Simulation summary

At the MACE-MPA-0 (machine-learned potential) level, Zn2SeO3 in Pn-3m (remark: doubtful: the cell and its end members may not have kept one structure) shows a ΔH_mix relative to ZnO2 (Fm-3m) and ZnSe2 (Fm-3m) of 150.9 meV atom⁻¹.